HSE06 + transition-state theory with r2SCAN prefactors run on O vacancy occupied by a single H atom in amorphous In-Ga-Zn-O (In:Ga:Zn = 3:1:2), site-averaged value (remark: a learned potential made the glass; not checked against measurements; in r2SCAN it would probably ionise first at some sites) finished: log10 hopping rate [s⁻¹], metal-bound H to OH, lowest-E_a hop, charge state +1, 250 °C = 1.7
r2SCAN+rVV10//rev-vdW-DF2 run on reaction HCOOH* → HCO* + OH* on Ru(0001) precovered with 1.3 cod per nm², 1.59 nm² cell, cod: 1,5-cyclooctadiene (remark: the same calculation in rev-vdW-DF2 missed its lab check on clean surfaces' barriers) finished: forward barrier E_a,fwd, referenced to the adsorbed reactant = 0.14 eV, E_a of the reverse step, with the products adsorbed apart as the reference = 0.72 eV
r2SCAN+rVV10 run on Ta_2/β-Si₃N₄(101̄0) with surface NH₂ and NH densities of 4.5 and 4.5 nm⁻², respectively (remark: this method missed its lab check; reactions weren't searched for, so a lower one may exist) finished: ΔE (surface-bond-breaking vs lowest-energy intact configuration) = -1.61 eV
G0W0@ωB97X-D3(BJ)//ωB97X-D3(BJ) run on gaseous SiCl3(OiPr), name: trichloro(isopropoxy)silane finished: BE of occupied level 1 (levels counted from the highest, degeneracies grouped) = 11.3 eV, BE of occupied level 2 (levels counted from the highest, degeneracies grouped) = 11.8 eV, BE of occupied level 3 (levels counted from the highest, degeneracies grouped) = 12.0 eV, BE of occupied level 4 (levels counted from the highest, degeneracies grouped) = 12.3 eV, BE of occupied level 5 (levels counted from the highest, degeneracies grouped) = 12.9 eV, BE of occupied level 6 (levels counted from the highest, degeneracies grouped) = 12.9 eV
r2SCAN run on tantalum trialuminide (TaAl₃) in I4/mmm, tetragonal, D0₂₂ structure, hydrostatic tension finished: hydrostatic tensile stress at a mean linear strain of 12% = 23.9 GPa, hydrostatic tensile stress at a mean linear strain of 14% = 24.5 GPa, hydrostatic tensile stress at a mean linear strain of 16% = 24.6 GPa, hydrostatic tensile stress at a mean linear strain of 18% = 24.3 GPa, hydrostatic tensile stress at a mean linear strain of 20% = 23.6 GPa
r2SCAN on HSE06 geometries run on bixbyite In2O3 in Ia-3, N on O's site next to a vacancy of In, charge 0, spin 1, on the In site with 6 O at a mean 2.19 Å, about C1 symmetry, nucleus: O with 4 In at 2.17 to 2.22 Å, 2.91 Å from the atom with the most spin (remark: the sign means little, as η is near 1) finished: e²qQ/h for ¹⁷O = -0.94 MHz
r2SCAN on HSE06 geometries run on ordered Hf₀.₅Zr₀.₅O₂ in Pc, monoclinic, gallium–yttrium defect pair (Ga_Hf–Y_Zr), polar orthorhombic phase, Hf and Zr in alternate (001) planes, charge -1, spin 1/2, about C1 symmetry, nucleus: Zr with 7 O at 2.00 to 2.30 Å, 3.15 Å from the atom with the most spin (remark: this charge is never the stable one) finished: e²qQ/h (⁹¹Zr) = 43.0 MHz, site spin magnetisation (Voronoi-cell integration) = -0.004 electrons
r2SCAN+rVV10 run on GeO₂(110) (rutile, initially clean) + 1.9 HF(ads) per nm², lateral cell area of 1.07 nm² (remark: from a provisional projection; sensitive to the slab's thickness) finished: mean H-O ICOHP for added hydrogen bonded to 1 O = -9.13 eV, mean H-O bond order (ICOBI) for added H bonded to 1 O = 0.76